Computed values

1. Hf2ZrTiSe8 (P2/m), sheet, 1 layer: r2SCAN+D3(BJ) electron affinity 5.3 eV
2. rhombohedral Sc2CS (R-3m), point defect V_{C}[0], 28-atom cell: r2SCAN density of states within about 0.4 eV of the Fermi level 0.212 states/eV per atom
3. orthorhombic La2Zn3Ga4Sn (C222), point defect Al_{Ga} (site 2 of 3), 1 in 12: PBEsol density of states within about 0.4 eV of the Fermi level 0.315 states/eV per atom
4. Pd2NiAu (P4/mmm), Li substituting for Au, 1 in 8: PBEsol lattice constant a 2.760 Å, lattice constant c 7.383 Å, mean distance from the doped site to its 12 nearest neighbours 2.775 Å, change in volume per atom -0.908 %